{"compound": "zinc-blende InSb", "space_group": "F-43m", "method": "r2SCAN meta-GGA", "calculated highest occupied to lowest unoccupied eigenvalue gap [eV]": 0.018}
{"compound": "Pt₂Sn₂S₃Se₅", "space_group": "P3m1", "system": "neutral Sn vacancy (V_Sn) (site 2 of 2), periodic cell with 48 atoms", "method": "HSE06 hybrid DFT", "calculated highest occupied to lowest unoccupied eigenvalue gap [eV]": 0.000}
{"compound": "Al₃B₅P₅As₃", "space_group": "P3m1", "method": "r²SCAN+D3(BJ)", "calculated highest occupied to lowest unoccupied eigenvalue gap [eV]": 0.000}
{"compound": "V₃SrO₇", "space_group": "Pmmn", "system": "vanadium-site Mn (Mn_V) (10-fold site), 1/12 substitution", "method": "DFT (PBEsol)", "calculated highest occupied to lowest unoccupied eigenvalue gap [eV]": 0.167}
{"compound": "TiInTl₂Cl₆", "space_group": "R3̄", "system": "Cl-site Br (Br_Cl), 1/18 substitution", "method": "HISS", "calculated highest occupied to lowest unoccupied eigenvalue gap [eV]": 3.460, "cell spin magnetic moment [μ_B]": 3, "maximum site-projected spin moment [μ_B]": 0.885}
{"compound": "CuK₃C₄N₄", "space_group": "R3c", "system": "C-site B (B_C) (2-fold site), 1/8 substitution", "method": "r²SCAN50", "calculated highest occupied to lowest unoccupied eigenvalue gap [eV]": 5.311, "cell spin magnetic moment [μ_B]": 1, "maximum site-projected spin moment [μ_B]": 0.303}
{"compound": "TiHf₂S₂Se₄", "system": "S-site Bi (Bi_S) in a sheet, 1/6 substitution", "method": "MS-B86bl", "calculated highest occupied to lowest unoccupied eigenvalue gap [eV]": 0.000}
{"compound": "tetragonal MnKF₃", "space_group": "I4/mcm", "system": "Mn-site Ga (Ga_Mn), 1/8 substitution", "method": "HSE06 hybrid DFT", "calculated highest occupied to lowest unoccupied eigenvalue gap [eV]": 1.514, "cell spin magnetic moment [μ_B]": 4, "maximum site-projected spin moment [μ_B]": 4.428}
{"compound": "SnZnAg₂S₂Te₂", "space_group": "Fmm2", "system": "neutral Sn-on-Te antisite (Sn_Te), periodic cell with 32 atoms", "method": "PBEsol+D3(BJ)", "calculated highest occupied to lowest unoccupied eigenvalue gap [eV]": 0.000}
{"compound": "VMgSiO₅", "space_group": "Cc", "system": "neutral Si-on-vanadium antisite (Si_V), periodic cell with 32 atoms", "method": "r²SCANh", "calculated highest occupied to lowest unoccupied eigenvalue gap [eV]": 2.238, "cell spin magnetic moment [μ_B]": 3, "maximum site-projected spin moment [μ_B]": 0.842}
{"compound": "Pb₅SSe₂Te₂", "space_group": "Immm", "system": "neutral Se vacancy (V_Se), periodic cell with 30 atoms", "method": "DFT (PBEsol)", "calculated highest occupied to lowest unoccupied eigenvalue gap [eV]": 0.035}
{"compound": "Al₃GaP₂As₂", "space_group": "P4̄m2", "system": "neutral Al-on-As antisite (Al_As), periodic cell with 32 atoms", "method": "WC", "remark": "doubtful: the moment doesn't fit the electron count, so bands are partly filled on this k-mesh", "calculated highest occupied to lowest unoccupied eigenvalue gap [eV]": 0.000}
{"compound": "In₆N₂PAs₃", "space_group": "P1", "system": "neutral N vacancy (V_N) (site 2 of 2), periodic cell with 24 atoms", "method": "HSE06 hybrid DFT", "calculated highest occupied to lowest unoccupied eigenvalue gap [eV]": 0.000}
{"compound": "Pb₂SeTe", "space_group": "Pmm2", "system": "neutral Te vacancy (V_Te), periodic cell with 32 atoms", "method": "r2SCAN meta-GGA", "calculated highest occupied to lowest unoccupied eigenvalue gap [eV]": 0.000}
{"compound": "SrBa₂SeO₆", "space_group": "Fm3̄m", "system": "O-site Br (Br_O), 1/24 substitution", "method": "DD-RSH-CAM", "calculated highest occupied to lowest unoccupied eigenvalue gap [eV]": 2.857, "cell spin magnetic moment [μ_B]": 1, "maximum site-projected spin moment [μ_B]": 0.173}
{"compound": "chalcopyrite ZnGeAs2", "space_group": "I-42d", "system": "Sn substituting for As, 1 in 16", "method": "DFT (PBEsol)", "calculated highest occupied to lowest unoccupied eigenvalue gap [eV]": 0.000}
{"compound": "Chevrel-phase Mo₃Te₄", "method": "WC", "remark": "doubtful", "calculated highest occupied to lowest unoccupied eigenvalue gap [eV]": 0.043}
{"compound": "In₈P₅As₃", "space_group": "P3m1", "system": "neutral native In interstitial (Inᵢ), periodic cell with 48 atoms", "method": "DFT-LDA", "calculated highest occupied to lowest unoccupied eigenvalue gap [eV]": 0.000}
{"compound": "SnPb₄S₄Se", "space_group": "C2/m", "method": "TPSS", "calculated highest occupied to lowest unoccupied eigenvalue gap [eV]": 0.199}
{"compound": "monoclinic ZnAs₂", "system": "Zn-site Pt (Pt_Zn) (site 2 of 2), 1/8 substitution", "method": "HSE06 hybrid DFT", "calculated highest occupied to lowest unoccupied eigenvalue gap [eV]": 0.108}
{"compound": "MnRb₂Se₂", "space_group": "Ibam", "system": "Mn-site Fe (Fe_Mn), 1/6 substitution", "method": "DFT (PBEsol)", "remark": "not the ground state", "calculated highest occupied to lowest unoccupied eigenvalue gap [eV]": 0.136}
{"compound": "Au₃K₃As₂", "space_group": "R3̄m", "system": "Au-site Pb (Pb_Au), 1/12 substitution", "method": "DD-r²SCANH", "calculated highest occupied to lowest unoccupied eigenvalue gap [eV]": 0.000}
{"compound": "In₆P₃AsSb₂", "space_group": "Pm", "system": "neutral P vacancy (V_P) (site 3 of 3), periodic cell with 24 atoms", "method": "HSE06 hybrid DFT", "calculated highest occupied to lowest unoccupied eigenvalue gap [eV]": 0.000}
{"compound": "Ga₇P₂Sb₅", "space_group": "Cm", "system": "Ga-site Sn (Sn_Ga) (site 1 of 7), 1/21 substitution", "method": "HSE06 hybrid DFT", "calculated highest occupied to lowest unoccupied eigenvalue gap [eV]": 0.000}
{"compound": "MnTeMoO₆", "system": "O-site Cl (Cl_O) (3-fold site) in a sheet, 1/24 substitution", "method": "HSE03", "remark": "not the ground state", "calculated highest occupied to lowest unoccupied eigenvalue gap [eV]": 1.378, "cell spin magnetic moment [μ_B]": 21, "maximum site-projected spin moment [μ_B]": 4.388}
{"compound": "CdAs₂", "space_group": "I4₁22", "method": "BLYP", "calculated highest occupied to lowest unoccupied eigenvalue gap [eV]": 0.176}
{"compound": "InGa7Te2Se6", "space_group": "P1", "system": "neutral Ga vacancy (site 1 of 7), 32-atom cell", "method": "rVV10", "calculated highest occupied to lowest unoccupied eigenvalue gap [eV]": 0.000}
{"compound": "Zn₁₃Al₂Cd₉O₂₄", "space_group": "Cm", "system": "close dopant pair", "method": "r2SCAN meta-GGA", "calculated highest occupied to lowest unoccupied eigenvalue gap [eV]": 0.000}
{"compound": "W₂NbVO₁₀", "space_group": "P4mm", "system": "neutral native W interstitial (Wᵢ), periodic cell with 28 atoms", "method": "HSE06 hybrid DFT", "calculated highest occupied to lowest unoccupied eigenvalue gap [eV]": 0.755, "cell spin magnetic moment [μ_B]": 2, "maximum site-projected spin moment [μ_B]": 0.757}
{"compound": "pyrite-type PdN2", "space_group": "Pa-3", "system": "Sc substituting for Pd, 1 in 8", "method": "HSE06 hybrid DFT", "calculated highest occupied to lowest unoccupied eigenvalue gap [eV]": 0.000}
{"compound": "CoSr₂B₂O₆", "space_group": "C2/m", "system": "Sr-site La (La_Sr), 1/6 substitution", "method": "HSE06 hybrid DFT", "remark": "not the ground state", "calculated highest occupied to lowest unoccupied eigenvalue gap [eV]": 1.822, "cell spin magnetic moment [μ_B]": 8, "maximum site-projected spin moment [μ_B]": 2.700}
{"compound": "perovskite CuSeO3", "space_group": "Pnma", "system": "Te substituting for Se, 25% Te", "method": "HSE06 hybrid DFT", "calculated highest occupied to lowest unoccupied eigenvalue gap [eV]": 2.902, "cell spin magnetic moment [μ_B]": 4, "maximum site-projected spin moment [μ_B]": 0.746}